Computed values

crystal	space group	system	method	remark	result
solid Co(C5Me5)2	-	molecular crystal, space group Cmce, 2 formula units per primitive cell	rev-vdW-DF2	this method missed its lab check on differences between like compounds; melting and decomposition are ignored; this method overstates metal-organics' vapor pressures, on average over tenfold; the crystal has an imaginary mode; a very soft mode may overstate the entropy and pressure; this functional's sublimation energies depend on the pseudopotentials	decimal logarithm of the saturated vapour pressure in Pa at 25 °C -3.6; decimal logarithm of the saturated vapour pressure in Pa at 100 °C 0.4; decimal logarithm of the saturated vapour pressure in Pa at 150 °C 2.2; decimal logarithm of the saturated vapour pressure in Pa at 200 °C 3.7; temperature at which the vapour pressure of the solid reaches 1 Torr 419 K
zinc-blende GaAs	F-43m	interstitial Zn, charge +2, no free-carrier scattering	PBEsol (partly with r2SCAN force constants) + T-matrix and Boltzmann transport	the same calculation in r2SCAN missed its lab check on dopants that give free carriers; the defect's scattering is probably a little low	κ_ph (T = 300 K, n_def = 1 × 10¹⁷ cm⁻³) 35.9 W/(m K); lattice component of the thermal conductivity at 300 K with 1 × 10¹⁸ defects per cm³ 35.4 W/(m K); lattice thermal conductivity at 300 K for a defect concentration of 1 × 10¹⁹ cm⁻³ 32.0 W/(m K); phononic thermal conductivity at 300 K with 1 × 10²⁰ defects per cubic centimeter 21.1 W/(m K); lattice thermal conductivity κ_L (300 K, 1e21 defects/cm³) 9.48 W/(m K)
bare Ru(0001)	-	reaction Ru(tmm)(CO)3 → C7H5O3Ru* + H* (by C-H scission; Ru(tmm)(CO)3 = tricarbonyl(trimethylenemethane)ruthenium) at a full inhibitor layer of trimethoxy(propyl)silane (bound by Si(nPr)(OMe)3 → SiC6H15O3* + ½ H2; 1.9 per nm²), 1.57 nm² cell	optB88-vdW//r2SCAN+rVV10	not checked against measurements; an unconfirmed saddle; the inhibitors move aside, over an unknown barrier	ΔE‡ relative to the separated reactants 0.27 eV; activation barrier from the adsorbed state 0.92 eV; ΔE_TS, inhibited minus uninhibited surface, each at its best site 2.99 eV
strontium nickel germanide (SrNi3Ge2)	P6_3/mmc, No. 194	-	r2SCAN meta-GGA	not checked against measurements	G/A (ballistic) across (0001) 0.138 ×10¹⁵ S/m²; G/A (ballistic) across (10-10) 0.717 ×10¹⁵ S/m²; G/A (ballistic) across (11-20) 0.698 ×10¹⁵ S/m²; G/A (ballistic) across (10-11) 0.698 ×10¹⁵ S/m²; orientation-averaged ballistic conductance per unit area 0.567 ×10¹⁵ S/m²
V_O filled by two H in amorphous Ga-Zn-O, Ga:Zn = 1:2	-	-	HSE06 (relaxed in HSE06)	a learned potential made the glass; not checked against measurements	standard deviation over sites of the lowest single-hop migration barrier for H moving between metal atoms, charge state 0 0.27 eV; SD across sites of the lowest single-hop E_a (2 M–H → M–H + OH, charge state 0) 0.34 eV; scatter across sites (one standard deviation) of the lowest single-hop barrier to association of two cation-bound H atoms into H2 in charge state 0 0.42 eV
InGaZnO4 in a low-density amorphous state at 5.53 g/cm³	-	In atom (neighbours O at 2.00, 2.08, 2.14, 2.15 and 2.65 Å; nearest metal In at 3.11 Å; 4.82 Å from the defect) at an O vacancy (charge +1; the missing O was bonded to 2 Ga and 3 Zn; nearest metals Ga at 1.6 Å, Zn at 2.3 Å, Zn at 2.4 Å, Ga at 2.4 Å and Zn at 2.4 Å)	HSE06 on r2SCAN geometries	not checked against measurements; a learned potential made the glass; this method's Ga and In couplings were 30 to 70% too small in two measured radicals; the isotropic part lacks core polarization; this form is never the stable one in HSE06	¹¹⁵In hyperfine tensor average (A_xx + A_yy + A_zz)/3 53.2 MHz; ¹¹⁵In hyperfine interaction along the principal axis of weakest coupling 52.2 MHz; ¹¹⁵In hyperfine interaction along the principal axis of second-strongest coupling 52.3 MHz; ¹¹⁵In hyperfine coupling tensor principal component (largest in magnitude) 55.2 MHz
single gas-phase pair of neutral S and Zr atoms	-	head-on approach along the lowest potential curve found, at the stated c.m. energy	scalar-relativistic PBE0	not checked against measurements	minimum interatomic separation R_min in a collision at 1000 eV 0.532 Å; minimum interatomic separation R_min in a collision at 3000 eV 0.3603 Å
amorphous SiO2 with 4.1 OH per nm²	-	surface O atom (bonded to H and Si, and to Mg of the adsorbate; 0.2 Å below the adsorbate-free surface's top heavy atom) beside the adsorbed product of the step O-H* + O-Mg(C5H5)* → (O)2Mg* + CpH (earlier: MgCp2 binds at O-H and loses Cp as CpH), coverage 0.69 per nm²	r2SCAN+rVV10	one small patch, and a learned potential made the glass; the surface is metastable, as it has a lower form; the product may have lower forms	r(O-H) 0.96 Å; r(O-Si) 1.70 Å; length of the O-Mg bond to the adsorbed species 2.36 Å